DFT results

Compound	System	Method	Work function Φ [eV]	observed
hexagonal VB2(11-20) surface	7.5 Å thin film	MS2	5.16	VB2 (P6/mmm): work function 3.88 eV